DFT results

[DFT-PBEsol] Mo substituting for Al at the Σ5 (210)[001] symmetric tilt grain boundary in L12 Al3Sc, one solute atom per 1.12 nm² (remark: not checked against measurements): ΔE_seg for the lowest-energy segregation site, bulk Al₃Sc substitutional reference (negative = attractive) = -0.79 eV